Relaxed structures from a DFT study of the gas-phase protolysis Sn(CH3)F3 + HF → SnF4 + CH4

They can include metastable forms and fragments. Learned potentials proposed many of the starting structures.

The reactants' complex (1 C, 4 F, 4 H and 1 Sn atoms, singlet), relaxed in ωB97X-D3(BJ):
10
pbc="F F F"
Sn 0.467 -0.015 -0.776
C 0.188 -0.987 1.051
H -0.856 -1.317 1.109
H 0.876 -1.841 1.108
H 0.398 -0.273 1.858
F -0.673 -0.458 -2.222
F 0.42 1.918 -0.752
F 2.205 -0.306 -1.49
F -1.809 1.31 0.222
H -1.216 1.968 -0.108
